Sc3Co2In in P4/mmm, no. 123 by r²SCAN → Im ε_inter at ħω = 3 eV 17, Im ε_inter at ħω = 5 eV 8.9
Ba2ZnAs2 in Ibam by r²SCAN + spin-orbit coupling → r2SCAN gap with SOC 0.86 eV
TlTe2O6 in Fd-3m, no. 227 by r²SCAN → volume-normalised absorption cross-section of a small spherical particle in water over 400–700 nm 5.5 μm²/μm³, volume-normalised absorption cross-section of a small spherical particle in water over 700–1350 nm 27 μm²/μm³
LaPd2Ga3 in P6/mmm, no. 191 by r²SCAN → rigidity modulus 50.3 GPa, Young modulus 131 GPa, Poisson ratio 0.31, density 8.47 g/cm^3, bulk modulus (K) 112 GPa, universal anisotropy index A^U 0.03
CsCmS4 in P4/nbm, no. 125 by r²SCAN+rVV10 shifted to the HSE06 gap → zero-frequency electronic refractive index 2.37, high-frequency dielectric constant ε∞ 5.62, refractive index n (λ = 589 nm) 2.52, optical anisotropy Δn in the long-wavelength limit 0.294, birefringence (λ = 589 nm) 0.363, direct absorption onset at α = 1 μm⁻¹ 2.82 eV
Y2RhZn in P4/mmm, no. 123 by r²SCAN → color coordinate L* 72, a* value 5, b* coordinate in CIELAB colour space 0.00, C*ab 5
ZrFe2Al5 in Cmme, no. 67 by r²SCAN → Bader partial charge averaged over Zr sites 0.80 e, Bader partial charge averaged over Fe sites -1.56 e, Bader partial charge averaged over Al sites 0.46 e
LaPdGa2 in R-3m by r²SCAN → unscreened Drude plasma energy 4.37 eV, lowest principal unscreened plasma frequency 2.57 eV, lowest volume plasmon energy Ep 12.97 eV, plasmonic quality factor −ε1/ε2 at 633 nm 0.46, solar absorptance αs (opaque) 40 %, visible light transmittance of a 10 nm film 40 %